Simulation summary

ordered Cd0.6Zn0.4S0.4Te0.6(11-20) slab in No. 160, 4.3 Å film by HSE06 => ionization potential 6.16 eV
Ba3AlN3(11-20) slab in No. 176, 8.0 Å film by PET-OMat-S (machine-learned potential) => surface energy 0.74 J m-2
WInO4 in No. 65, neutral indium-on-tungsten antisite defect (In_W), 24-atom cell, from the pure elements by PBEsol => E_f 0.92 eV
Ba2Rh in P42/mnm by HSE06 => D(E) averaged from about 0.4 eV below to about 0.4 eV above EF 0.719 states/eV per atom
CrMnAl2, film, in (110) orientation,, about 10 Å thick by PBEsol => D(E) averaged from about 0.2 eV below to about 0.2 eV above EF 0.672 states/eV per atom
α-TiAu by HSE12 => D(E) averaged from about 0.4 eV below to about 0.4 eV above EF 0.340 states/eV per atom
SrCa2O3 in No. 164 by rigid-ion Morse (force field) => C44 76.56 GPa, Voigt-Reuss-Hill Poisson ratio ν_VRH 0.269, longitudinal sound velocity vl (polycrystalline) 6.604 km/s, vt (polycrystal) 3.714 km/s, Debye temperature from elastic wave velocities 502.9 K
SrAg2Te2(10-11) slab in No. 164, 3.5 Å film by PBEsol => electron affinity (EA) 3.21 eV
ZrInTe in No. 129, selenium-for-tellurium substitution (Se_Te), 1 in 8 by PBEsol => substitutional energy -0.37 eV
NiAs-type ScTe in P63/mmc, Hf substituting for Sc, 1 in 24 by r2SCAN => D(E) averaged from about 0.4 eV below to about 0.4 eV above EF 0.757 states/eV per atom
r-TiAl2, manganese-for-aluminum substitution (Mn_Al) (next to 6 Al and 6 Ti), 6.25% Mn by LDA => D(E) averaged from about 0.4 eV below to about 0.4 eV above EF 0.552 states/eV per atom, spin polarization near the Fermi level -7.32 %, total magnetization of the cell 1.659 μ_B, maximum local spin moment 1.892 μ_B
Pt2AuAg3(0001) slab in No. 164, 7.1 Å film by PBEsol (remark: doubtful) => work function φ 5.04 eV
NaLi2LaBi2 in No. 12, neutral missing bismuth atom (V_Bi), 24-atom cell, from the pure elements by PBEsol => E_f 3.19 eV
Ga2AlB2As5 in No. 160, neutral missing gallium atom (V_Ga) (site 1 of 2), 30-atom cell, from the pure elements by HSE06 (remark: doubtful: it includes the strain energy of another functional's geometry) => E_f 2.70 eV
MoPO4 in Cmcm by r2SCAN50 (remark: not the ground state) => calculated widest band gap in the vicinity of the Fermi level 6.487 eV, calculated energy of the lowest unoccupied state relative to the highest occupied state 6.487 eV, maximum local spin moment 2.060 μ_B
Ga3NAs2 in C2221, In substituting for Ga (next to 2 N), 1 in 12 by PET-OMat-S (machine-learned potential) => substitutional energy 0.44 eV
LaAg3Sb2 in No. 164, neutral lanthanum self-interstitial (La_i), 36-atom cell by LDA => calculated energy of the lowest unoccupied state relative to the highest occupied state 0.000 eV
Nb4NiAs in P4/mcc, (101) surface, 5.8 Å film by r2SCAN => D(E) averaged from about 0.2 eV below to about 0.2 eV above EF 1.033 states/eV per atom
Al3NP2 in No. 156, neutral missing aluminum atom (V_Al) (site 6 of 6), 48-atom cell, from the pure elements by r2SCAN => E_f 5.33 eV
CdZnO2 in P-4m2 by LC-ωPBE => calculated widest band gap in the vicinity of the Fermi level 6.644 eV, calculated energy of the lowest unoccupied state relative to the highest occupied state 6.644 eV
Ba3YSb2O9 in No. 164, neutral yttrium-on-barium antisite defect (Y_Ba) (site 1 of 2), 30-atom cell, from the pure elements by PBEsol (remark: doubtful: the cell's symmetry or starting geometry may have kept it from a lower structure) => E_f 1.90 eV
Pd2NiGe4 in R-3m, (11-20) surface, 7.7 Å film by HSE06 => D(E) averaged from about 0.2 eV below to about 0.2 eV above EF 0.295 states/eV per atom
ordered BeHg0.5Zn1.5Te3 in No. 8, neutral missing zinc atom (V_Zn) (site 3 of 3), 36-atom cell by HSE06 (remark: doubtful: the run may have ended in a false, metastable or unconverged electronic or spin state) => calculated widest band gap in the vicinity of the Fermi level 1.752 eV, calculated energy of the lowest unoccupied state relative to the highest occupied state 0.000 eV
In8TeS2Se5 in Pm by HISS => electron effective mass m* 0.16 m0